Simulation summary

| Compound | Space group | System | Theory | Remark | Result |
|---|---|---|---|---|---|
| MgAs2 | I4122 | holes | HSE06 + SOC | - | Seebeck coefficient α for a doping density of 1e+18/cm³ at 600 K 487 uV/K; Seebeck coefficient α for a doping density of 1e+19/cm³ at 600 K 294 uV/K; Seebeck coefficient α for a doping density of 1e+20/cm³ at 600 K 137 uV/K; Seebeck coefficient α for a doping density of 1e+21/cm³ at 600 K 104 uV/K |
| monoclinic AuAgBaSiTe4 | C2, monoclinic | CB electrons | r2SCAN + SOC | The undoped crystal's own electrons and holes change the coefficient by 10 μV/K or more up to 10¹⁸ per cm³ at 300 K, up to 10¹⁹ at 600 K and up to 10²⁰ at 900 K, and the second set's often at heavier doping and lower temperature too. Those values, of which some even have their sign reversed, hang on the gap, and on giving electrons and holes the same relaxation time. r2SCAN usually makes a gap too narrow. HSE06 gives these bands a gap of 0.44 eV | Seebeck coefficient α for a doping density of 1e+18/cm³ at 600 K -26 uV/K; Seebeck coefficient α for a doping density of 1e+19/cm³ at 600 K -233 uV/K; Seebeck coefficient α for a doping density of 1e+20/cm³ at 600 K -140 uV/K; Seebeck coefficient α for a doping density of 1e+21/cm³ at 600 K -55 uV/K |
| monoclinic Ba2SiTe4 | P21/m, monoclinic | mobile holes (h⁺) | HSE06 + SOC | - | Seebeck coefficient α for a doping density of 1e+18/cm³ at 600 K 542 uV/K; Seebeck coefficient α for a doping density of 1e+19/cm³ at 600 K 346 uV/K; Seebeck coefficient α for a doping density of 1e+20/cm³ at 600 K 169 uV/K; Seebeck coefficient α for a doping density of 1e+21/cm³ at 600 K 52 uV/K |
| wolframite-type WMgO4 | - | mobile holes (h⁺) | r2SCAN + SOC | - | Seebeck coefficient α for a doping density of 1e+18/cm³ at 600 K 837 uV/K; Seebeck coefficient α for a doping density of 1e+19/cm³ at 600 K 639 uV/K; Seebeck coefficient α for a doping density of 1e+20/cm³ at 600 K 440 uV/K; Seebeck coefficient α for a doping density of 1e+21/cm³ at 600 K 245 uV/K |
| orthorhombic Ba3Sb2O | Pbam, orthorhombic | mobile holes (h⁺) | HSE06 + SOC | - | Seebeck coefficient α for a doping density of 1e+18/cm³ at 600 K 634 uV/K; Seebeck coefficient α for a doping density of 1e+19/cm³ at 600 K 438 uV/K; Seebeck coefficient α for a doping density of 1e+20/cm³ at 600 K 246 uV/K; Seebeck coefficient α for a doping density of 1e+21/cm³ at 600 K 80 uV/K |
| Na2LiAlP2 | Cmce | holes | r2SCAN + SOC | - | Seebeck coefficient α for a doping density of 1e+18/cm³ at 600 K 723 uV/K; Seebeck coefficient α for a doping density of 1e+19/cm³ at 600 K 524 uV/K; Seebeck coefficient α for a doping density of 1e+20/cm³ at 600 K 327 uV/K; Seebeck coefficient α for a doping density of 1e+21/cm³ at 600 K 138 uV/K |
| kilchoanite (Ca3Si2O7) | - | CB electrons | r2SCAN + SOC | - | Seebeck coefficient α for a doping density of 1e+18/cm³ at 600 K -500 uV/K; Seebeck coefficient α for a doping density of 1e+19/cm³ at 600 K -304 uV/K; Seebeck coefficient α for a doping density of 1e+20/cm³ at 600 K -129 uV/K |
| monoclinic NbNaO2F2 | P21/c, monoclinic | CB electrons | HSE06 + SOC | - | Seebeck coefficient α for a doping density of 1e+18/cm³ at 600 K -784 uV/K; Seebeck coefficient α for a doping density of 1e+19/cm³ at 600 K -586 uV/K; Seebeck coefficient α for a doping density of 1e+20/cm³ at 600 K -387 uV/K; Seebeck coefficient α for a doping density of 1e+21/cm³ at 600 K -187 uV/K |
| tetragonal VAgF6 | P42/mcm, tetragonal | mobile holes (h⁺) | r2SCAN + SOC | The undoped crystal's own electrons and holes change the coefficient by 10 μV/K or more up to 10¹⁹ per cm³ at 900 K, and the second set's often at heavier doping and lower temperature too. Those values hang on the gap, and on giving electrons and holes the same relaxation time. r2SCAN usually makes a gap too narrow. HSE06 gives these bands a gap of 2.40 eV; The holes are so heavy that they may hop rather than move in bands, which the calculation assumes | Seebeck coefficient α for a doping density of 1e+18/cm³ at 600 K 813 uV/K; Seebeck coefficient α for a doping density of 1e+19/cm³ at 600 K 615 uV/K; Seebeck coefficient α for a doping density of 1e+20/cm³ at 600 K 417 uV/K; Seebeck coefficient α for a doping density of 1e+21/cm³ at 600 K 219 uV/K |
| monoclinic Bi2CaO4 | C2/m, monoclinic | CB electrons | r2SCAN + SOC | - | Seebeck coefficient α for a doping density of 1e+18/cm³ at 600 K -520 uV/K; Seebeck coefficient α for a doping density of 1e+19/cm³ at 600 K -324 uV/K; Seebeck coefficient α for a doping density of 1e+20/cm³ at 600 K -144 uV/K |
| rhombohedral InCdSbSe | R3m, rhombohedral | CB electrons | HSE06 + SOC | - | Seebeck coefficient α for a doping density of 1e+18/cm³ at 600 K -167 uV/K; Seebeck coefficient α for a doping density of 1e+19/cm³ at 600 K -106 uV/K |
| C4H14CdCl4N2 | P21/c | electrons | r2SCAN + SOC | - | Seebeck coefficient α for a doping density of 1e+18/cm³ at 600 K -578 uV/K; Seebeck coefficient α for a doping density of 1e+19/cm³ at 600 K -380 uV/K; Seebeck coefficient α for a doping density of 1e+20/cm³ at 600 K -191 uV/K; Seebeck coefficient α for a doping density of 1e+21/cm³ at 600 K -41 uV/K |
| monoclinic LaSiP3 | P21/c, monoclinic | CB electrons | r2SCAN + SOC | The undoped crystal's own electrons and holes change the coefficient by 10 μV/K or more up to 10¹⁸ per cm³ at 900 K, and the second set's often at heavier doping and lower temperature too. Those values hang on the gap, and on giving electrons and holes the same relaxation time. r2SCAN usually makes a gap too narrow. HSE06 gives these bands a gap of 1.27 eV | Seebeck coefficient α for a doping density of 1e+18/cm³ at 600 K -597 uV/K; Seebeck coefficient α for a doping density of 1e+19/cm³ at 600 K -403 uV/K; Seebeck coefficient α for a doping density of 1e+20/cm³ at 600 K -236 uV/K; Seebeck coefficient α for a doping density of 1e+21/cm³ at 600 K -107 uV/K |
| orthorhombic ZrK2O3 | Pnma, orthorhombic | CB electrons | HSE06 + SOC | - | Seebeck coefficient α for a doping density of 1e+18/cm³ at 600 K -502 uV/K; Seebeck coefficient α for a doping density of 1e+19/cm³ at 600 K -306 uV/K; Seebeck coefficient α for a doping density of 1e+20/cm³ at 600 K -132 uV/K |
| orthorhombic ZrSr2O4 | Pbam, orthorhombic | CB electrons | HSE06 + SOC | - | Seebeck coefficient α for a doping density of 1e+18/cm³ at 600 K -553 uV/K; Seebeck coefficient α for a doping density of 1e+19/cm³ at 600 K -356 uV/K; Seebeck coefficient α for a doping density of 1e+20/cm³ at 600 K -173 uV/K; Seebeck coefficient α for a doping density of 1e+21/cm³ at 600 K -58 uV/K |
| triclinic Ag2S2O7 | P-1, triclinic | CB electrons | r2SCAN + SOC | - | Seebeck coefficient α for a doping density of 1e+18/cm³ at 600 K -496 uV/K; Seebeck coefficient α for a doping density of 1e+19/cm³ at 600 K -300 uV/K; Seebeck coefficient α for a doping density of 1e+20/cm³ at 600 K -125 uV/K |